Computed values

the vapor-phase elimination of atomic Br from WBr3 to give WBr2 was studied in ωB97M-V//ωB97X-D3(BJ) (remark: not checked against measurements), where its dissociation energy at 0 K equals 3.72 eV.
the vapor-phase elimination of atomic Cl from CFCl3 to give CFCl2 was studied in PBE0-D3(BJ)//ωB97X-D3(BJ) (remark: not checked against measurements), where its dissociation energy at 0 K equals 3.09 eV.
the gas-phase dissociation i-C3F7CN → CF3CFCN + CF3 (parent molecule: heptafluoroisobutyronitrile) was studied in B2GP-PLYP-D3(BJ)//ωB97X-D3(BJ) (remark: not checked against measurements), where its dissociation energy at 0 K equals 3.37 eV.
Within B2GP-PLYP-D3(BJ)//ωB97X-D3(BJ), the gas-phase dissociation In(SH)3 → In(SH)2 + SH (remark: not checked against measurements) is found to have a dissociation energy at 0 K of 3.01 eV.
the gas-phase dissociation Sr(C5Me5) → Sr + C5Me5 was studied in r²SCAN-D4//ωB97X-D3(BJ) (remark: not checked against measurements), where its dissociation energy at 0 K equals 2.76 eV.
the gas-phase dissociation FeCpH(CO)2 → FeH(CO)2 + Cp was studied in B2GP-PLYP-D3(BJ)//ωB97X-D3(BJ) (remark: not checked against measurements; the double hybrid and the other functionals disagree; a ground state's spin is unsure; spin-contaminated), where its dissociation energy at 0 K equals 5.44 eV.
the gas-phase dissociation ZnEt2 → ZnEt + C2H5 was studied in ωB97M-V//ωB97X-D3(BJ) (remark: not checked against measurements), where its dissociation energy at 0 K equals 2.81 eV.
Within r²SCAN-D4//ωB97X-D3(BJ), the gas-phase dissociation AlMe(SiH3) → Al(SiH3) + CH3 (remark: not checked against measurements) is found to have a dissociation energy at 0 K of 2.22 eV.
the gas-phase dissociation Si(NH2)(NMe2)2 → Si(NH2)(NMe2) + NMe2 was studied in r²SCAN-D4//ωB97X-D3(BJ) (remark: not checked against measurements), where its dissociation energy at 0 K equals 1.88 eV.
the gas-phase dissociation IrCp(cod) → Ir(cod) + Cp (cod: 1,5-cyclooctadiene) was studied in B2GP-PLYP-D3(BJ)//ωB97X-D3(BJ) (remark: not checked against measurements), where its dissociation energy at 0 K equals 5.22 eV.
Within ωB97M-V//ωB97X-D3(BJ), the vapor-phase elimination of atomic O from SO2F2 to give SOF2 (remark: not checked against measurements) is found to have a dissociation energy at 0 K of 4.09 eV.
Within PBE0-D3(BJ)//ωB97X-D3(BJ), the gas-phase dissociation MoCp2(OH)2 → MoCp(OH)2 + Cp (remark: not checked against measurements; a ground state's spin is unsure) is found to have a dissociation energy at 0 K of 2.41 eV.
SnF(OH)3 → SnF(OH)2 + OH (gas phase) was studied in r²SCAN-D4//ωB97X-D3(BJ) (remark: not checked against measurements), where its dissociation energy at 0 K equals 3.50 eV.
the gas-phase dissociation TiCp(OH) → Ti(OH) + Cp was studied in B2GP-PLYP-D3(BJ)//ωB97X-D3(BJ) (remark: not checked against measurements; a ground state's spin is unsure), where its dissociation energy at 0 K equals 4.67 eV.
Within r²SCAN-D4//ωB97X-D3(BJ), the gas-phase dissociation GaCl2(NEt2) → GaCl(NEt2) + Cl (remark: not checked against measurements) is found to have a dissociation energy at 0 K of 4.28 eV.
Within r²SCAN-D4//ωB97X-D3(BJ), the gas-phase dissociation Mn(MeCp)(CO) → Mn(MeCp) + CO (remark: not checked against measurements) is found to have a dissociation energy at 0 K of 1.10 eV.